* (100) face of bare copper, ordered monolayer of the alkyne C10H18 (R-C≡CH → RCC* + ½ H2, R = octyl): r²SCAN+rVV10 on rev-vdW-DF2 geometries (remark: this kind of calculation missed its lab check) SAM packing density with the lowest energy per adsorbate (3.94 vs 4.51 vs 5.26) 3.94 molecules/nm²
* (110) face of bare molybdenum, ordered monolayer of the phosphonic acid C8H19O3P (R-PO(OH)2 → RPO3H* + ½ H2, R = octyl): r²SCAN+rVV10 on rev-vdW-DF2 geometries (remark: this kind of calculation missed its lab check) SAM packing density with the lowest energy per adsorbate (3.58 vs 4.09 vs 4.77) 4.77 molecules/nm²